Calculated properties

We ran HSE on manganese germanide (MnGe2) [I4/mcm] and found that its magnetic moment is 0.8 μB per atom. Experiment gives unstrained MgTe (phase not stated) a band gap of 3.49 eV. When NiAs-type MgTe [P63/mmc] (+3% biaxial strain in the (0001) plane) is calculated with LDA (VWN), the calculated band gap is 0.6 eV. We ran SevenNet-0 (machine-learned potential) on La6LuGaO [F-43m] and found that its volume is 30 Å³ per atom. When Zn2SSe [Cm] is calculated with GGA-PBEsol, the volume is 21 Å³ per atom.